formula & symmetry & system & functional & remark & result & observed \\
\hline
Co$_{4}$NiAgS$_{8}$ & F$\bar{4}$3m & - & r²SCAN & - & largest atomic magnetic moment 1.03 Bohr magnetons; μ_0M_s 0.00 T; absolute spin polarisation at the Fermi level 0.00 %; lowest energy among non-FM spin configurations, referenced to FM -55 meV per magnetic atom & - \\
lithium disilicate & Pbcn & - & r²SCAN & - & theoretical density 2.51 g/cm^3; energy above the convex hull of competing phases 2 meV/atom; cohesive energy of the solid 5.80 eV/atom & Li2Si2O5 (phase not stated): density 2.454 g/cm³ \\
AlIrFeTi & F$\bar{4}$3m & - & r²SCAN & - & incompressibility 231 GPa & - \\
Al$_{6}$Fe$_{5}$ & Immm & - & r²SCAN & - & largest atomic magnetic moment 2.47 Bohr magnetons; μ_0M_s 0.00 T; absolute spin polarisation at the Fermi level 0.00 %; lowest energy among non-FM spin configurations, referenced to FM -17 meV per magnetic atom & - \\
MgZn4Al6TiO16 & R-3m & - & r²SCAN & - & theoretical density 4.58 g/cm^3; cohesive energy of the solid 5.66 eV/atom & - \\
ReNb$_{2}$ & P$\bar{3}$m1 & point defect H$_{\mathrm{i}}$ & r²SCAN & - & M$_{tot}$(host cell + one H atom) − M$_{tot}$(host cell) 0.00 Bohr magnetons & - \\
As2O5 & P212121 & - & r²SCAN & - & formation energy from the elements -1.21 eV/atom & formation enthalpy -221.1 kcal/mol (298 K) \\
MgCuLiSiSe$_{4}$ & I$\bar{4}$ & - & HSE & - & calculated E$_{g}$ (direct) 2.69 eV & - \\
In$_{5}$Se & C2/m & - & r²SCAN & - & incompressibility 33 GPa & - \\
BeWH$_{4}$CO$_{4}$ & F$\bar{4}$3m & - & r²SCAN+rVV10 & - & net spin moment 0.00 μB/atom & - \\
Al$_{2}$Ba$_{6}$Te$_{3}$O$_{18}$ & Immm & - & r²SCAN & - & net spin moment 0.00 μB/atom & - \\
Y$_{3}$Ca$_{2}$Ge$_{3}$(0001) & P6$_{3}$/mcm & - & GGA-PBEsol & - & work function 2.70 eV & - \\
Ag$_{2}$Cu$_{2}$Nb$_{3}$(001) & Fmmm & - & r²SCAN & - & work function 4.16 eV & - \\
In$_{2}$SiF$_{6}$ & Fm$\bar{3}$m & - & HSE & - & calculated E$_{g}$ (direct) 4.69 eV; calculated energy gap including spin-orbit interaction 4.67 eV & - \\
Cr$_{3}$Fe$_{2}$O$_{12}$(01$\bar{1}$) & P$\bar{1}$ & - & r²SCAN+U+rVV10 & - & γ$_{surf}$ 0.38 J/m^2 & - \\
CaPd2As2 & I4/mmm & - & r²SCAN & - & shear modulus 31 GPa; Young's modulus 83 GPa & - \\
Au$_{10}$Ag$_{2}$Cu$_{21}$Pd$_{3}$(001) & C2/m & - & GGA-PBEsol & - & work function 4.90 eV & - \\
lutetium oxyselenide & I4/mmm & - & HSE & - & calculated E$_{g}$ (direct) 3.31 eV; calculated energy gap including spin-orbit interaction 2.62 eV & - \\
PaSc$_{7}$Bi$_{7}$AcSr$_{16}$O$_{48}$ & P$\bar{1}$ & - & r²SCAN, from the elastic constants & - & v$_{L}$ (polycrystal) 5.95 km/s; polycrystalline transverse sound velocity 3.30 km/s; Debye temperature θ$_{D}$ calculated from elastic constants 452 K & - \\
AlAu$_{2}$ReSi & P4/nmm & - & r²SCAN & - & incompressibility 184 GPa & - \\
CuIrNi$_{6}$ & Fm$\bar{3}$m & - & r²SCAN & - & shear modulus 101 GPa; Young's modulus 264 GPa & - \\
Ga$_{4}$Sc$_{2}$O$_{9}$ & P$\bar{3}$c1 & - & HSE & - & calculated band gap 4.54 eV & - \\
NiPr$_{2}$O$_{4}$ & Cmce & point defect O$_{\mathrm{i}}$ & r²SCAN+U & 4f moments left out & binding energy (BE) of one additional O atom -0.35 eV; relaxation volume of one O interstitial 8.9 Å^3; M$_{tot}$(host cell + one O atom) − M$_{tot}$(host cell) 0.00 Bohr magnetons; magnitude of the volume change on inserting one O atom 8.9 Å^3 & - \\
pyrite-type platinum dibismuthide & - & - & r²SCAN & - & calculated band gap 0.00 eV & band gap 0 eV (β, a metal, no gap) \\